DFT results

We ran r²SCAN+rVV10 on the etch step *AsH2 + *AsH → *As + AsH3(g) (AsH3 forming from AsH2 and a neighbouring AsH; once the site has reacted with 3 HCl) on bare In0.5Ga0.5As(110) (1.46 nm² cell) (remark: the alloy is an ordered stand-in; the saddle covers only a later part of the step) and found that its As-H distance at the transition state (a bond that the reaction forms) is 1.89 Å, its scissile As–H bond length in the transition structure is 1.79 Å, its scissile As–Ga bond length in the transition structure is 2.57 Å, its scissile As–In bond length in the transition structure is 3.50 Å and its lower limit of the transition-state imaginary vibrational frequency is 766 cm^-1.